We ran r2SCAN on HSE06 geometries on an Ag–Na defect pair (Ag_Zn–Na_Zn) in wurtzite ZnO (charge -1, spin 1/2, about Cs symmetry, nucleus: Zn with 4 O at 1.92 to 1.98 Å, 3.11 Å from the atom with the most spin, mean of 2 alike) (remark: sensitive to the k-mesh) and found that its zinc-67 nuclear quadrupole coupling constant (NQCC) is -10.9 MHz and its spin-up minus spin-down electron count in the atom's Voronoi cell is 0.005 electrons.